Calculated properties

Within LDA, a neutral Zr vacancy defect (VZr) (next to 1 B and 5 N) in Zr$_5$BN$_4$ (I4/m) (30-atom supercell, referenced to the pure elements) (remark: doubtful: it includes the strain energy of another functional's geometry) is found to have a defect formation energy of 5.21 eV.
Ni$_2$SrGe (P6$_3$/mmc) was studied in OFR2, where its average DOS within approximately ±0.4 eV of the Fermi level equals 0.613 states/eV per atom.
Within r2SCAN, a Na substitutional on Al (NaAl) (1-fold site) in rhombohedral aluminum carbide (with 2.78% sodium) is found to have an a of 3.345 Å, a c lattice constant of 25.09 Å, an average distance from the dopant site to its nearest neighbor of 2.135 Å and a per-atom volume change ΔV/V$_0$ of 1.013 %.
Within rev-vdW-DF2, cadmium sulfide (P1) is found to have a calculated largest energy gap near the Fermi level of 1.034 eV and a calculated E$_{LUMO}$ − E$_{HOMO}$ of 1.034 eV. Experiment gives CdS (P63mc) a band gap of 2.42 eV (bulk).
the Au$_2$Ca$_3$Sr$_4$ (010) surface (C2/m) (6.2 Å slab) was studied in PBEsol, where its electron work function equals 2.70 eV.
Within r2SCAN, the (110) surface of pyrite-type PbO2 (Pa-3) (7.6 Å film) is found to have a valence band maximum below the vacuum level of 7.20 eV.
A Ti substitutional on Pu (TiPu) in Pt$_2$Pu (Fd-3m) (site fraction 1/8) was studied in PBEsol, where its average DOS within approximately ±0.4 eV of the Fermi level equals 2.081 states/eV per atom, its spin polarization near E$_F$ equals 75.92 %, its total spin moment m$_s$ of the cell equals 37.03 Bohr magnetons and its largest atomic spin magnetic moment equals 4.953 Bohr magnetons.
A film with its surfaces parallel to the (0001) planes of Co$_9$WTa$_2$ (approx. thickness: 12 Å, orientation: {111} (parent cubic basis), substitution: Ru for outermost Co) was studied in r2SCAN, where its electron work function equals 5.29 eV.
Within PBEsol, RuTa$_2$ (P-3m1) is found to have an average DOS within approximately ±0.4 eV of the Fermi level of 0.516 states/eV per atom.
AlGa$_4$Pd (I4/mcm) was studied in WC, where its average DOS within approximately ±0.4 eV of the Fermi level equals 0.243 states/eV per atom.
Within SevenNet-l3i5 (machine-learned potential), Ti7Ni6 (R-3m) is found to have a G$_H$ of 36.75 GPa, a polycrystalline Young's modulus (Hill) of 102.5 GPa, an elastic constant C$_{11}$ of 244.8 GPa, an elastic constant C$_{12}$ of 122.0 GPa, an elastic constant C$_{13}$ of 124.6 GPa and an elastic constant C$_{33}$ of 219.5 GPa.
Within PET-OMat-S (machine-learned potential), a Bi substitutional on Se (BiSe) (site 4 of 6) in Sn$_2$Ge$_2$Se$_3$Te (Pm) (site fraction 1/12) (remark: doubtful: it includes the strain energy of another functional's geometry) is found to have a substitution energy of 1.63 eV.
Neutral antisite As on the P sublattice (AsP) (site 6 of 6) in Nb$_3$TaAsP$_3$ (Cm) (32-atom simulation cell) was studied in r2SCAN, where its average DOS within approximately ±0.4 eV of the Fermi level equals 0.209 states/eV per atom.
the SnPb$_4$Se$_4$Te (010) surface (Cm) (6.5 Å slab) was studied in HSE06, where its specific surface energy equals 0.39 J/m^2.
the RuWTa$_4$ (110) surface (P4/mmm) (6.8 Å slab) was studied in PBEsol, where its specific surface energy equals 3.06 J/m^2.
Within HSE06, a Pb substitutional on Sb (PbSb) (next to 2 Y and 4 Zr) in ZrY$_2$Sb$_3$ (I4/mmm) (site fraction 1/15) is found to have an average DOS within approximately ±0.4 eV of the Fermi level of 0.296 states/eV per atom.
The (100) surface of Ag2AlBO4 (I-4) (4.8 Å film) was studied in LDA, where its valence band maximum below the vacuum level equals 5.56 eV.
Within PBEsol+DMFT, Fe$_2$SrSe$_4$ (I4/m) is found to have a largest persistent d-electron local moment in the paramagnet of 2.378 Bohr magnetons and a max. instantaneous d moment of 2.703 Bohr magnetons.
the AgRhTe$_4$ (100) surface (P2/m) (15.4 Å slab) was studied in r2SCAN, where its average DOS within approximately ±0.2 eV of the Fermi level equals 0.328 states/eV per atom.
the calcium silicon nitride (110) surface (I-42d) (3.7 Å slab) was studied in HSE06, where its specific surface energy equals 1.56 J/m^2.
Within EV93, Pb4SnS3Se2 (Imm2) (remark: doubtful) is found to have a hole conductivity effective mass (directional harmonic mean) of 0.139 m_0.
Within r2SCAN, ZrIrCoZn (F-43m) (remark: doubtful: a missing or small moment may come from starting with too little spin, or none) is found to have an average DOS within approximately ±0.4 eV of the Fermi level of 0.346 states/eV per atom.
Within r2SCANh, a Ti substitutional on Ge (TiGe) in ZrBa$_2$GeO$_6$ (Fm-3m) (site fraction 1/4) is found to have a calculated largest energy gap near the Fermi level of 4.210 eV and a calculated E$_{LUMO}$ − E$_{HOMO}$ of 4.210 eV.
In3GaAl2As2P4 (Cm) was studied in PET-OMAD-S (machine-learned potential), where its incompressibility equals 68 GPa.
Ti$_2$HfLa$_4$O$_{12}$ (R-3) was studied in PBEsol, where its V/N equals 12.5 A^3/atom.
A Ga substitutional on Al (GaAl) (11-fold site) in Al$_3$Ir (P6$_3$/mmc) (with 4.17% gallium) was studied in r2SCAN, where its average DOS within approximately ±0.4 eV of the Fermi level equals 0.195 states/eV per atom.
Within EV93, Ni$_2$PtCo$_3$FeMn (P2/m) is found to have an average DOS within approximately ±0.4 eV of the Fermi level of 0.950 states/eV per atom, a spin polarization near E$_F$ of -47.19 % and a largest atomic spin magnetic moment of 3.401 Bohr magnetons.
Within SevenNet-l3i5 (machine-learned potential), La$_3$SeO$_3$ (R-3) is found to have a G$_H$ of 35.60 GPa, a polycrystalline Young's modulus (Hill) of 92.49 GPa, an elastic constant C$_{11}$ of 128.6 GPa, an elastic constant C$_{12}$ of 64.72 GPa, an elastic constant C$_{13}$ of 45.06 GPa and an elastic constant C$_{33}$ of 125.2 GPa.
Within PBEsol, In$_2$Ti$_6$O (Fm-3m) is found to have a lowest optical phonon frequency at Γ (imaginary shown as negative) of 108.6 cm⁻¹.
InCu$_3$Au$_4$ (C2/m) was studied in BEEF-vdW, where its average DOS within approximately ±0.4 eV of the Fermi level equals 0.301 states/eV per atom.
Within HSEsol, TaNi6Cu5 (P2/m) is found to have an average DOS within approximately ±0.4 eV of the Fermi level of 0.314 states/eV per atom.
Within PBEsol, N substituting for O (next to 3 Fe and 1 Zn) in Zn2VFe3O8 (R-3m) (1 in 16) (remark: doubtful) is found to have an average DOS within approximately ±0.4 eV of the Fermi level of 0.519 states/eV per atom, a spin polarization near E$_F$ of -49.37 %, a total spin moment m$_s$ of the cell of 15.38 Bohr magnetons and a largest atomic spin magnetic moment of 3.396 Bohr magnetons.